At the r²SCAN ΔSCF on r²SCAN+rVV10 geometries level, an N atom (in C2H6NSn; bonded to 2 C and Sn) of reacted Sn(NMe2)4 (split into C2H6NSn (on Si and Ti), 2 × C2H6N (on Ti) and C2H6N (on Si)) on bare (001) surface of C54-TiSi2 (surface coverage 0.64 nm⁻²) (remark: not checked against measurements; the thin slab distorts; the surface is metastable, as it has a lower form; other products may be lower) shows a ΔBE(N 1s) relative to N bound to 2 C and Sn in TDMASn vapor after adding the pre-adsorption work function φ of -1.82 eV, an initial-state ΔBE of N 1s (reference: N bonded to 2 C and Sn in Sn(NMe2)4 vapor, work function of the adsorbate-free surface added) of 0.23 eV and a final-state (screening) part of the N 1s shift (relative to N bonded to 2 C and Sn in gaseous Sn(NMe2)4, after adding the adsorbate-free surface's work function) of -2.05 eV.